DFT results

Pt₃Cu₄ (No. 139)
functional: DFT (PBEsol)
bulk modulus: 214 GPa

ScZrCoGe2 (C2/m)
functional: PET-OMat-S (machine-learned potential)
energy of formation: -0.74 eV/atom

TaRh2Ni (I4/mmm), neutral Ni vacancy, 32-atom cell, from the pure elements
functional: DFT (PBEsol)
defect formation energy: 1.73 eV

Sr₂ScAgTe₄ (No. 10)
functional: DFT (PBEsol)
shear modulus (Hill average): 20.55 GPa
Young's modulus (Hill average): 53.69 GPa
highest zone-centre vibration of the computed cell: 208.0 cm⁻¹
Poisson's ratio (Hill average): 0.306
longitudinal speed of sound in a polycrystal: 3.584 km/s
transverse speed of sound in a polycrystal: 1.895 km/s

URh₂Ge₂(100) surface (No. 129), film 6.2 angstroms in thickness
functional: HSE03
remark: not the ground state; doubtful: the cell's symmetry or starting geometry may have kept it from a lower structure
largest spin moment on one atom: 2.601 μB

ZrNbZn₆ (No. 123), neutral zirconium vacancy, 32-atom supercell
functional: TM
density of states within about 0.4 eV of the Fermi level: 0.585 states/eV per atom

BaMg₂Bi₂(101) surface (No. 139), film 8.8 angstroms in thickness
functional: HSE06 hybrid DFT
mean distance to the nearest neighbour: 3.029 Å
distance between the film's outermost nuclei: 7.677 Å
shortest distance between two atoms: 2.826 Å

Pt3Al (P4/mbm), Na substituting for Al, 1 in 8
functional: rev-vdW-DF2
density of states within about 0.4 eV of the Fermi level: 0.612 states/eV per atom

Mg₂Y₃CrS₈ (No. 166), neutral sulfur vacancy (next to 1 Mg and 3 Y), 28-site supercell, all Δμ = 0 relative to the elemental phases
functional: r²SCAN+rVV10
defect formation energy: 4.76 eV

Ge₄S₆TeSe, freestanding sheet
functional: HSE12
calculated band gap: 0.00 eV

W₂Sn₂Te₃S₅ (No. 1)
functional: HSEsol
remark: doubtful: it includes the strain energy of another functional's geometry
energy of mixing from WSnTe4 and WSnS4 in the Cm structure: 6.376 meV/atom

ZrTa₂N(100) surface (No. 129), film 6.6 angstroms in thickness
functional: PET-OMat-S (machine-learned potential)
surface energy: 2.32 J/m2

CsRbTl₂I₄ (No. 10), mercury incorporated on the thallium sublattice (site 1 of 2), sublattice concentration 1/8
functional: DFT (PBEsol)
net spin moment of the cell: 1 μB
largest spin moment on one atom: 0.396 μB

YHfCoAs2 (P63mc), (10-10) surface, 10.4 Å film
functional: HSE06 hybrid DFT
remark: doubtful: it includes the strain energy of another functional's geometry
surface energy: 1.97 J/m2

V₂Fe₃NiZn₆ (No. 107)
functional: SevenNet-l3i5 (machine-learned potential)
bulk modulus: 147 GPa

IrCo₅Al₆ (No. 12), copper incorporated on the cobalt sublattice (site 1 of 3), sublattice concentration 1/15
functional: WC
density of states within about 0.4 eV of the Fermi level: 0.480 states/eV per atom

In₄HgTe₃ (No. 13), neutral indium vacancy (next to 1 Hg and 5 Te), 32-atom supercell
functional: HSE12
density of states within about 0.4 eV of the Fermi level: 0.298 states/eV per atom

Y₂Zn₆Ge₃(10-10) surface (No. 189), film 12.9 angstroms in thickness
functional: SG4
density of states within about 0.2 eV of the Fermi level: 0.382 states/eV per atom

NaCrSe₂ (No. 160), sulfur incorporated on the selenium sublattice (site 2 of 2), sublattice concentration 1/14
functional: HSE06 hybrid DFT
remark: doubtful: it includes the strain energy of another functional's geometry
substitution energy: -0.20 eV

AgCuAl3 (I4mm)
functional: DFT (PBEsol)
density of states within about 0.2 eV of the Fermi level: 0.341 states/eV per atom

SrPd₂ZnGa (No. 119), neutral zinc vacancy, 25-site supercell, all Δμ = 0 relative to the elemental phases
functional: r2SCAN meta-GGA
remark: doubtful: the cell's symmetry or starting geometry may have kept it from a lower structure
defect formation energy: 1.19 eV

Zr4Ag (I4/m), (110) surface, 5.0 Å film
functional: r2SCAN meta-GGA
density of states within about 0.2 eV of the Fermi level: 1.462 states/eV per atom

4H-SiC (P63mc), Rh substituting for Si (site 2 of 2), 1 in 16
functional: r2SCAN meta-GGA
substitution energy: 4.29 eV

Ag₂In₃Sn₂(100) surface (No. 12), film 8.3 angstroms in thickness
functional: HSE06 hybrid DFT
remark: doubtful
density of states within about 0.2 eV of the Fermi level: 0.320 states/eV per atom